[PET-OMat-S (machine-learned potential)] hafnium disulphide (HfS2), isolated sheet, in-plane εxx = εyy = -1.5%: lowest optical phonon at the zone centre (negative if imaginary) = 126.8 cm⁻¹